First-principles data

[PBE0-D3(BJ)/SMD//B3LYP-D4] aqueous SiH3-H + OH⁻ reaction (Si-H bond broken), microsolvated by 3 extra waters, 1 mol/L etchant, associative route (remark: this method missed its lab check; the change with temperature is unreliable): log₁₀(k_TST/s⁻¹) per bond (80 °C, [etchant] = 1 M) = 2.1
[r2SCAN-D4/SMD//B3LYP-D4] cleavage of the Ge-H bond in GeH(GeH3)2-H (Ge cluster model) by aqueous OH⁻, explicit solvation by 4 extra waters, 1 molar etchant, direct channel, not via an adduct (remark: this method missed its lab check; the change with temperature is unreliable; ωB97M-V's barriers for Ge and SiGe are far above those from measured etch rates): log₁₀(k_TST/s⁻¹) per bond (80 °C, [etchant] = 1 M) = -6.3
[r2SCAN-D4/SMD//B3LYP-D4] H3PO4-mediated Si–N bond cleavage in the Si(NH2)2F-NHSiH3 cluster model of SiN_x in water, no further explicit waters, etchant at 1 mol/L, associative path (remark: this method missed its lab check; the change with temperature is unreliable; probably overstates the barrier, as another protonated group would leave first; ωB97M-V's Si-N barriers are far below those from measured etch rates): log₁₀(k_TST/s⁻¹) per bond (80 °C, [etchant] = 1 M) = 5.1, log₁₀(k_TST/s⁻¹) per bond (160 °C, [etchant] = 1 M) = 6.7
[PBE0-D3(BJ)/SMD//B3LYP-D4] aqueous cleavage of the Si-N bond of Si(OSi(OH)3)(OH)2-NHSiH3 (a cluster model of nitride with silica on it) by HF, microsolvated by 3 extra waters, 1 mol/L etchant, associative route (remark: this method missed its lab check; the change with temperature is unreliable; ωB97M-V's Si-N barriers are far below those from measured etch rates): log₁₀(k_TST/s⁻¹) per bond (80 °C, [etchant] = 1 M) = 5.5
[ωB97M-V/C-PCM//B3LYP-D4] aqueous oxidation of the Si-H bond of Si(AsH2)(SiH3)(OH)-H (a cluster model of silicon with arsenic) by HO2⁻, microsolvated by 3 additional H2O, c(etchant) = 1 mol/L, oxidation in multiple steps (remark: this method missed its lab check; the change with temperature is unreliable; probably too high, as this functional overestimates saddles with a long O-O bond): log₁₀(k_TST/s⁻¹) per bond (80 °C, [etchant] = 1 M) = 2.1
[LC-ωPBE-D3(BJ)/SMD//B3LYP-D4] reaction of HCl with the gallium silicate model compound Ga(OH)2(H2O)-OSi(OH)3 to break the Ga–O bond under aqueous conditions, 3 more waters included explicitly, 1 mol dm⁻³ etchant with its components already associated, metal first takes up the new ligand (remark: this method missed its lab check; the change with temperature is unreliable; the metal has fewer neighbors than in many solids, so may react far more easily than its film; the metal may hold too few waters; ωB97M-V's barriers on metals are below measured ones; forms with a further bridge, which can be much lower, were left out): log10 of the per-bond transition state theory rate in s⁻¹ at 80 °C with 1 M preformed etchant complex = 8.3
[r2SCAN-D4/SMD//B3LYP-D4] hydrolytic Si–N scission by liquid H2O in a Si(NHSiH3)(OH)2-NHSiH3 cluster representing silicon nitride, neat H₂O, associative path, 3 added explicit H₂O (remark: this method missed its lab check; the change with temperature is unreliable; ωB97M-V's Si-N barriers are far below those from measured etch rates): per-bond log10 TST rate (rate in s⁻¹) in water alone at T = 80 °C = -0.3, per-bond log10 TST rate (rate in s⁻¹) in water alone at T = 160 °C = 0.1
[ωB97M-V/C-PCM//B3LYP-D4] the aqueous cleavage of the Si-O bond of Si(OH)-O at a corner of the cage Si4O6, whose other corners bear H (a cluster model of SiO2) by OH⁻, 3 further explicit waters, etchant at 1 mol/L, associative path (remark: this method missed its lab check; the change with temperature is unreliable): log₁₀(k_TST/s⁻¹) per bond (80 °C, [etchant] = 1 M) = 3.5
[LC-ωPBE-D3(BJ)/SMD//B3LYP-D4] aqueous cleavage of the Si-O bond of Si(OSi(OH)3)2(OH)-OSi(OH)3 (a cluster model of SiO2) by HF2⁻, microsolvated by 3 extra waters, 1 mol/L etchant, associative route (remark: this method missed its lab check; the change with temperature is unreliable): log₁₀(k_TST/s⁻¹) per bond (80 °C, [etchant] = 1 M) = 3.8
[PBE0-D3(BJ)/SMD//B3LYP-D4] reaction of aqueous HF with Ge(SiH3)2F-H (a cluster model of SiGe) that breaks the Ge-H bond, microsolvated by 3 extra waters, 1 mol/L etchant, associative route (remark: this method missed its lab check; the change with temperature is unreliable; ωB97M-V's barriers for Ge and SiGe are far above those from measured etch rates): log₁₀(k_TST/s⁻¹) per bond (80 °C, [etchant] = 1 M) = -5.5
[r2SCAN-D4/SMD//B3LYP-D4] acid hydrolysis of the Ga–N bond in the GaN cluster model GaCl2(H2O)-NH2 by aqueous H3O⁺, 3 additional explicit water molecules, 1 M etchant, hydrolysis (remark: this method missed its lab check; the change with temperature is unreliable; the metal has fewer neighbors than in many solids, so may react far more easily than its film; the metal may hold too few waters; ωB97M-V's barriers on metals are below measured ones): log₁₀(k_TST/s⁻¹) per bond (80 °C, [etchant] = 1 M) = 2.9, log₁₀(k_TST/s⁻¹) per bond (160 °C, [etchant] = 1 M) = 3.0
[ωB97M-V/C-PCM//B3LYP-D4] cleavage of the Si–N bond by aqueous F⁻ in the Si(NH2)3-NHSi(CH3)3 cluster model of SiCN, microsolvated by 3 extra waters, 1 mol/L etchant, associative route (remark: this method missed its lab check; the change with temperature is unreliable; ωB97M-V's Si-N barriers are far below those from measured etch rates): log₁₀(k_TST/s⁻¹) per bond (80 °C, [etchant] = 1 M) = -3.2
[ωB97M-V/C-PCM//B3LYP-D4] aqueous-phase hydrolysis of the Ga-Sb linkage by water in the Ga(OH)2(H2O)-SbH2 cluster representing GaSb, model with 3 extra explicit waters, bond hydrolysis in pure water (remark: this method missed its lab check; the change with temperature is unreliable; the metal has fewer neighbors than in many solids, so may react far more easily than its film; the metal may hold too few waters; ωB97M-V's barriers on metals are below measured ones): per-bond log10 TST rate (rate in s⁻¹) in water alone at T = 80 °C = -4.8, per-bond log10 TST rate (rate in s⁻¹) in water alone at T = 160 °C = -2.6
[PBE0-D3(BJ)/SMD//B3LYP-D4] the aqueous cleavage of the Si-Si bond of SiH3-SiH3 (a cluster model of silicon) by water (helped by F⁻), 3 further explicit waters, etchant at 1 mol/L, direct path with no adduct (remark: this method missed its lab check; the change with temperature is unreliable; rough, as its top isn't a saddle): log₁₀(k_TST/s⁻¹) per bond (80 °C, [etchant] = 1 M) = -4.5
[LC-ωPBE-D3(BJ)/SMD//B3LYP-D4] the aqueous cleavage of the Si-N bond of Si(NHSiH3)2(OH)-NHSiH3 (a cluster model of silicon nitride) by water, 3 further explicit waters, in pure water, direct path with no adduct (remark: this method missed its lab check; the change with temperature is unreliable; ωB97M-V's Si-N barriers are far below those from measured etch rates): per-bond log10 TST rate (rate in s⁻¹) in water alone at T = 80 °C = -3.6, per-bond log10 TST rate (rate in s⁻¹) in water alone at T = 160 °C = -2.2
[r2SCAN-D4/SMD//B3LYP-D4] the aqueous cleavage of the Si-N bond of Si(OH)3-N(SiH3)2 (a cluster model of silicon nitride) by H3PO4 with H3O⁺, 3 further explicit waters, etchant at 1 mol/L, its parts already together, associative path (remark: this method missed its lab check; the change with temperature is unreliable; ωB97M-V's Si-N barriers are far below those from measured etch rates): log10 of the per-bond transition state theory rate in s⁻¹ at 80 °C with 1 M preformed etchant complex = 3.5, log10 of the per-bond transition state theory rate in s⁻¹ at 160 °C with 1 M preformed etchant complex = 3.3
[ωB97M-V/C-PCM//B3LYP-D4] aqueous oxidation of the Si-H bond of Si(SiH3)(CH3)(OH)-H (a cluster model of silicon with carbon) by peracetic acid, microsolvated by 3 additional H2O, c(etchant) = 1 mol/L, oxidation in multiple steps (remark: this method missed its lab check; the change with temperature is unreliable; a lower path may exist): log₁₀(k_TST/s⁻¹) per bond (80 °C, [etchant] = 1 M) = -7.4
[ωB97M-V/C-PCM//B3LYP-D4] the aqueous cleavage of the Si-O bond of Si(OH)3-OPO(OH)2 (a cluster model of phosphosilicate glass) by H3PO4, 3 further explicit waters, etchant at 1 mol/L, associative path (remark: this method missed its lab check; the change with temperature is unreliable): log₁₀(k_TST/s⁻¹) per bond (80 °C, [etchant] = 1 M) = 8.3, log₁₀(k_TST/s⁻¹) per bond (160 °C, [etchant] = 1 M) = 6.9
[r2SCAN-D4/SMD//B3LYP-D4] the aqueous oxidation of the Ge-H bond of Ge(SiH3)3-H (a cluster model of SiGe) by H2O2, 3 further explicit waters, etchant at 1 mol/L, one-step oxidation (remark: this method missed its lab check; the change with temperature is unreliable; B3LYP-D4 and ωB97M-V disagree, so the saddle may be misplaced; ωB97M-V's barriers for Ge and SiGe are far above those from measured etch rates): log₁₀(k_TST/s⁻¹) per bond (80 °C, [etchant] = 1 M) = -1.3
[ωB97M-V/C-PCM//B3LYP-D4] attack by HF2⁻(aq) on the SiON model cluster Si(NH2)2(OH)-OSiH3 with rupture of the Si–O bond, microsolvated by 3 extra waters, 1 mol/L etchant, associative route (remark: this method missed its lab check; the change with temperature is unreliable; probably overstates the barrier, as another protonated group would leave first): log₁₀(k_TST/s⁻¹) per bond (80 °C, [etchant] = 1 M) = 2.2
[r2SCAN-D4/SMD//B3LYP-D4] Si–O bond cleavage in SiH2(OSiH3)–OSiH3 (hydrogen silsesquioxane cluster model) by F⁻ in aqueous solution, microsolvated by 3 extra waters, 1 mol/L etchant, associative route (remark: this method missed its lab check; the change with temperature is unreliable; rough, as its top isn't a saddle): log₁₀(k_TST/s⁻¹) per bond (80 °C, [etchant] = 1 M) = -7.0
[PBE0-D3(BJ)/SMD//B3LYP-D4] aqueous oxidation of the Si-Si bond of SiH2-SiH2 in the ring SiH2(SiH2)3 (a cluster model of amorphous silicon) by HO2⁻, microsolvated by 3 additional H2O, c(etchant) = 1 mol/L, oxidation in multiple steps (remark: this method missed its lab check; the change with temperature is unreliable): log₁₀(k_TST/s⁻¹) per bond (80 °C, [etchant] = 1 M) = 7.3
[ωB97M-V/C-PCM//B3LYP-D4] the aqueous cleavage of the Hf-O bond of Hf(OH)3-OY(OH)2(H2O) (a cluster model of doped or mixed HfO2) by HF2⁻, 3 further explicit waters, etchant at 1 mol/L, a path on which the metal first binds the new group (remark: this method missed its lab check; the change with temperature is unreliable; rough, as its top isn't a saddle; the metal has fewer neighbors than in many solids, so may react far more easily than its film; the metal may hold too few waters; ωB97M-V's barriers on metals are below measured ones; forms with a further bridge, which can be much lower, were left out): log₁₀(k_TST/s⁻¹) per bond (80 °C, [etchant] = 1 M) = 3.2
[PBE0-D3(BJ)/SMD//B3LYP-D4] the aqueous cleavage of the Si-Si bond of SiH2F-SiH3 (a cluster model of silicon) by HF, 3 further explicit waters, etchant at 1 mol/L, associative path (remark: this method missed its lab check; the change with temperature is unreliable): log₁₀(k_TST/s⁻¹) per bond (80 °C, [etchant] = 1 M) = -0.8